Calculated properties

L1₁-ordered CuPt, (0001) surface plane; RPBE (remark: on the Cu side of (0001), next to Cu); RPBE energy barrier for O2 dissociation from the molecularly adsorbed state: 0.17 eV; O2 dissociation TS energy (RPBE): -0.445 eV; E_ads(dissociated O2, adjacent fragments, RPBE): -2.09 eV
Tl2SnSb2Te6 in P-31m; r²SCAN+rVV10; bulk elastic modulus: 29 GPa